Simulation summary

r2SCAN gives interstitial H in amorphous InGaZnO4 of low density (4.75 g/cm³) (charge -1, with H bonded to Ga at 1.60 Å, Zn at 2.05 Å, and 2.78 Å from the nearest O) (remark: a learned potential made the glass; this method's wavenumbers just missed their lab check) a highest harmonic wavenumber of H of 1709 cm⁻¹ and a net Bader charge of H of -0.43 e.